ωB97M-V//ωB97X-D3(BJ) predicts that gaseous ScF2 (name: scandium difluoride) has an adiabatic ionization energy of 6.98 eV.
ωB97M-V//ωB97X-D3(BJ) predicts that gaseous Pd(hfac) (name: (hexafluoroacetylacetonato)palladium) (remark: not checked against measurements) has an adiabatic ionization energy of 8.90 eV, a vertical electron affinity (VEA) of 1.41 eV, an AEA of 1.80 eV and a VDE (anion) of 2.56 eV.
PBE0-D3(BJ)//ωB97X-D3(BJ) gives gaseous CoI2 (name: cobalt diiodide) (remark: not checked against measurements; a ground state's spin is unsure) an adiabatic ionization energy of 9.25 eV.
ωB97M-V//ωB97X-D3(BJ) predicts that gaseous B(OtBu) (name: (tert-butoxo)boron) (remark: not checked against measurements) has an adiabatic ionization potential (cation consists of loosely bound fragments) of 8.25 eV.
ωB97M-V//ωB97X-D3(BJ) gives gaseous In(NMe2)2 (name: bis(dimethylamido)indium) (remark: not checked against measurements; a ground state's spin is unsure) an adiabatic ionization energy of 6.37 eV.
ωB97M-V//ωB97X-D3(BJ) predicts that gaseous GeMe2(OPh) (name: dimethyl(phenoxo)germanium) (remark: not checked against measurements) has an adiabatic ionization energy of 6.37 eV.
r2SCAN-D4//ωB97X-D3(BJ) predicts that gaseous NbI5 (name: niobium pentaiodide) (remark: not checked against measurements) has an adiabatic IE with rearrangement upon ionization of 8.01 eV and an AEA of 3.32 eV.
B2GP-PLYP-D3(BJ)//ωB97X-D3(BJ) predicts that gaseous TaCl5(AsH3) (name: (arsine)pentachlorotantalum) (remark: not checked against measurements; DFT may falsely share the charge between the ion's pieces) has an adiabatic ionization potential (cation consists of loosely bound fragments) of 9.35 eV.
ωB97M-V//ωB97X-D3(BJ) gives gaseous AlH(nBu) (name: butylhydridoaluminium) an adiabatic ionization energy of 5.80 eV.
r2SCAN-D4//ωB97X-D3(BJ) predicts that gaseous WCl5(OiPr) (name: pentachloro(isopropoxo)tungsten) (remark: not checked against measurements; the ion is at best metastable) has an adiabatic ionization energy of 9.44 eV.
B2GP-PLYP-D3(BJ)//ωB97X-D3(BJ) predicts that gaseous GaMe2(nPr) (name: dimethyl(propyl)gallium) (remark: not checked against measurements) has an adiabatic ionization energy of 8.01 eV.
ωB97M-V//ωB97X-D3(BJ) predicts that gaseous SiCl2I (name: dichloroiodosilyl radical) has an adiabatic ionization energy of 7.53 eV.
B2GP-PLYP-D3(BJ)//ωB97X-D3(BJ) predicts that gaseous CuCp(NMe3) (name: (cyclopentadienyl)(trimethylamine)copper) (remark: not checked against measurements) has an adiabatic ionization energy of 6.63 eV.
ωB97M-V//ωB97X-D3(BJ) predicts that gaseous As(NHMe)2 (name: bis(methylamido)arsenic) (remark: not checked against measurements) has an adiabatic ionization energy of 5.87 eV.
ωB97M-V//ωB97X-D3(BJ) gives gaseous WOCl4(SMe2) (name: tetrachloro(dimethyl sulfide)oxotungsten) (remark: not checked against measurements; DFT may falsely share the charge between the ion's pieces) an adiabatic ionization potential (cation consists of loosely bound fragments) of 8.82 eV.
B2GP-PLYP-D3(BJ)//ωB97X-D3(BJ) gives gaseous PhPO3H2 (name: phenylphosphonic acid) (remark: not checked against measurements) an adiabatic ionization energy of 9.28 eV.